Computed values

Bi$_2$RhZr$_6$ (space group P-62m), lead incorporated on the bismuth sublattice, site fraction 1/6 / r2SCAN+rVV10 / density of states N(E) averaged over approximately E$_F$ ± 0.4 eV 0.814 states/eV per atom
BRh$_6$Sc$_2$ (space group Fm-3m), neutral boron interstitial, 36-site supercell / MS0 / density of states N(E) averaged over approximately E$_F$ ± 0.4 eV 0.581 states/eV per atom
C$_3$CoN$_3$Sr$_3$ (space group P6$_3$/m) / GGA-PBEsol / heat of formation -0.67 eV per atom
Y3RuO7 (space group C2221), Ir substituting for Ru, 1 in 4 / r²SCAN (remark: not the ground state; doubtful) / substitutional energy 1.36 eV